* bond scission of adsorbed CHCCHCHCCH that gives CHCCHCHCC* and H* on ruthenium (101̄1): harmonic transition-state theory on rev-vdW-DF2 (remark: this method missed its lab check on barriers) base-10 logarithm of the forward reaction rate constant in s⁻¹ at 200 °C 7.8, base-10 logarithm of the forward reaction rate constant in s⁻¹ at 300 °C 8.7, base-10 logarithm of the forward reaction rate constant in s⁻¹ at 400 °C 9.3, log₁₀(k_−1/s⁻¹), reverse step, per site with θ = 1 for each reacting adsorbate, T = 300 °C 5.5, log10 of the reaction probability per gas-surface collision at 300 °C 0.0
* reaction H2O* + O* → 2 OH* on Mo(110) precovered with 10.7 O per nm², simulation cell of 1.12 nm² in the surface plane: harmonic transition-state theory on RPBE//rev-vdW-DF2 (remark: the layer rearranges into a lower form than its reference; the layer has a lower arrangement that the search missed) log₁₀(k1/s⁻¹), forward step, per site with θ = 1 for each adsorbed reactant, T = 200 °C 8.2, log₁₀(k1/s⁻¹), forward step, per site with θ = 1 for each adsorbed reactant, T = 300 °C 8.9, log₁₀(k1/s⁻¹), forward step, per site with θ = 1 for each adsorbed reactant, T = 400 °C 9.4
* reaction Mo(C6H6)2* → Mo(cyclo[CCHCHCHCHCH])(C6H6)* + H* on Si-terminated tetragonal MoSi2(112): harmonic transition-state theory on RPBE//rev-vdW-DF2 (remark: the barrier may be too low, as DFT didn't follow the whole path; no saddle, as the path falls straight to the products; the reactant is unbound in this method, so this means little) base-10 logarithm of the forward reaction rate constant in s⁻¹ at 200 °C 9.4, base-10 logarithm of the forward reaction rate constant in s⁻¹ at 300 °C 9.9, base-10 logarithm of the forward reaction rate constant in s⁻¹ at 400 °C 10.3
* bond scission of adsorbed CH₂CH₂OH that gives CH₂CHOH* and H* on rhodium (111): harmonic transition-state theory on RPBE//rev-vdW-DF2 base-10 logarithm of the forward reaction rate constant in s⁻¹ at 200 °C 6.9, base-10 logarithm of the forward reaction rate constant in s⁻¹ at 300 °C 8.0, base-10 logarithm of the forward reaction rate constant in s⁻¹ at 400 °C 8.7, log₁₀(k_−1/s⁻¹), reverse step, per site with θ = 1 for each reacting adsorbate, T = 300 °C 6.0
* H-H bond scission in adsorbed H₂ to give 2 H* on Ir(111) precovered by 7.8 F nm⁻², simulation cell of 1.03 nm² in the surface plane: harmonic transition-state theory on RPBE//rev-vdW-DF2 (remark: an adsorbed state may be short-lived) base-10 logarithm of the forward reaction rate constant in s⁻¹ at 200 °C 12.8, base-10 logarithm of the forward reaction rate constant in s⁻¹ at 300 °C 12.9, base-10 logarithm of the forward reaction rate constant in s⁻¹ at 400 °C 13.0
* SiFI_ads → SiF_ads + I_ads on silicon-terminated CoSi₂(111): harmonic transition-state theory on RPBE//rev-vdW-DF2 base-10 logarithm of the forward reaction rate constant in s⁻¹ at 200 °C 7.6, base-10 logarithm of the forward reaction rate constant in s⁻¹ at 300 °C 8.5, base-10 logarithm of the forward reaction rate constant in s⁻¹ at 400 °C 9.2, log₁₀(k_−1/s⁻¹), reverse step, per site with θ = 1 for each reacting adsorbate, T = 300 °C 5.0
* dissociation of adsorbed HCN into adsorbed CH and an adsorbed N atom on Si-terminated MnP-type RhSi(011) (axes b < a < c): harmonic transition-state theory on rev-vdW-DF2 (remark: this method missed its lab check on barriers) base-10 logarithm of the forward reaction rate constant in s⁻¹ at 200 °C -11.1, base-10 logarithm of the forward reaction rate constant in s⁻¹ at 300 °C -7.0, base-10 logarithm of the forward reaction rate constant in s⁻¹ at 400 °C -4.0, log₁₀(k_−1/s⁻¹), reverse step, per site with θ = 1 for each reacting adsorbate, T = 300 °C 4.4, log10 of the reaction probability per gas-surface collision at 300 °C -14.9
* CH₃N_ads → CH₃_ads + N_ads on aluminum-terminated RuAl(100): harmonic transition-state theory on optB88-vdW//rev-vdW-DF2 (remark: the same calculation in rev-vdW-DF2 missed its lab check on barriers) base-10 logarithm of the forward reaction rate constant in s⁻¹ at 200 °C -4.5, base-10 logarithm of the forward reaction rate constant in s⁻¹ at 300 °C -1.3, base-10 logarithm of the forward reaction rate constant in s⁻¹ at 400 °C 0.9, log₁₀(k_−1/s⁻¹), reverse step, per site with θ = 1 for each reacting adsorbate, T = 300 °C -6.5
* surface reaction Al(acac)(CH₃)(ads) → Al(CH₃)(ads) + acac(ads) on NiAl(110) with Al/Ni termination, acac: acetylacetonate: harmonic transition-state theory on r2SCAN+rVV10//rev-vdW-DF2 (remark: the same calculation in rev-vdW-DF2 missed its lab check on barriers; DFT didn't follow the whole path) base-10 logarithm of the forward reaction rate constant in s⁻¹ at 200 °C 1.4, base-10 logarithm of the forward reaction rate constant in s⁻¹ at 300 °C 3.4, base-10 logarithm of the forward reaction rate constant in s⁻¹ at 400 °C 4.7, log₁₀(k_−1/s⁻¹), reverse step, per site with θ = 1 for each reacting adsorbate, T = 300 °C 9.7
* dissociation of adsorbed Cu(CH₃C(O)CHC(CH₂)O) into Cu* and CH₃C(O)CHC(CH₂)O* on Cu(111): harmonic transition-state theory on optB88-vdW//rev-vdW-DF2 (remark: the same calculation in rev-vdW-DF2 missed its lab check on barriers) base-10 logarithm of the forward reaction rate constant in s⁻¹ at 200 °C 6.6, base-10 logarithm of the forward reaction rate constant in s⁻¹ at 300 °C 7.7, base-10 logarithm of the forward reaction rate constant in s⁻¹ at 400 °C 8.4, log₁₀(k_−1/s⁻¹), reverse step, per site with θ = 1 for each reacting adsorbate, T = 300 °C 11.5
* CH₃CH₂CH₃* → CH₃CHCH₃* + H* step on the Al-terminated γ-TiAl(110) slab: harmonic transition-state theory on optB88-vdW//rev-vdW-DF2 (remark: the same calculation in rev-vdW-DF2 missed its lab check on barriers) base-10 logarithm of the forward reaction rate constant in s⁻¹ at 200 °C -2.7, base-10 logarithm of the forward reaction rate constant in s⁻¹ at 300 °C -0.2, base-10 logarithm of the forward reaction rate constant in s⁻¹ at 400 °C 1.6, log₁₀(k_−1/s⁻¹), reverse step, per site with θ = 1 for each reacting adsorbate, T = 300 °C 1.6, log10 of the reaction probability per gas-surface collision at 300 °C -12.6
* the reaction Ti(CH2)Cl3* → TiCl3* + CH2* on Si-terminated C54-TiSi2(111): harmonic transition-state theory on rev-vdW-DF2 (remark: this method missed its lab check on barriers) base-10 logarithm of the forward reaction rate constant in s⁻¹ at 200 °C 9.8, base-10 logarithm of the forward reaction rate constant in s⁻¹ at 300 °C 10.3, base-10 logarithm of the forward reaction rate constant in s⁻¹ at 400 °C 10.6, log₁₀(k_−1/s⁻¹), reverse step, per site with θ = 1 for each reacting adsorbate, T = 300 °C 9.1
* the reaction Al(CH3CH(CH2)CH3)F* → AlF* + CH3CH(CH2)CH3* on Al/Ir-terminated IrAl(110): harmonic transition-state theory on optB88-vdW//rev-vdW-DF2 (remark: the same calculation in rev-vdW-DF2 missed its lab check on barriers) base-10 logarithm of the forward reaction rate constant in s⁻¹ at 200 °C 4.7, base-10 logarithm of the forward reaction rate constant in s⁻¹ at 300 °C 6.0, base-10 logarithm of the forward reaction rate constant in s⁻¹ at 400 °C 6.9, log₁₀(k_−1/s⁻¹), reverse step, per site with θ = 1 for each reacting adsorbate, T = 300 °C 6.3
* the reaction SiHBr3* → SiHBr2* + Br* on Si-terminated TaSi2(10-12): harmonic transition-state theory on RPBE//rev-vdW-DF2 (remark: a lower path, on which other bonds change too, may exist; the reactant is unbound in this method, so this means little) base-10 logarithm of the forward reaction rate constant in s⁻¹ at 200 °C 8.1, base-10 logarithm of the forward reaction rate constant in s⁻¹ at 300 °C 8.8, base-10 logarithm of the forward reaction rate constant in s⁻¹ at 400 °C 9.4
* *NH₃ + *O → *NH₂ + *OH over Mo/N-terminated β-phase Mo₂N(001): harmonic transition-state theory on rev-vdW-DF2 (remark: this method missed its lab check on barriers; the program warned about an electronic state; a lower minimum lies just before the saddle) log₁₀(k1/s⁻¹), forward step, per site with θ = 1 for each adsorbed reactant, T = 200 °C 10.8, log₁₀(k1/s⁻¹), forward step, per site with θ = 1 for each adsorbed reactant, T = 300 °C 10.9, log₁₀(k1/s⁻¹), forward step, per site with θ = 1 for each adsorbed reactant, T = 400 °C 11.0